Crystal	Space group	Functional	Density of states N(E) averaged over approximately EF ± 0.4 eV [states/eV per atom]
HfZr2MoN4	P3m1	r2SCAN+SOC	0.504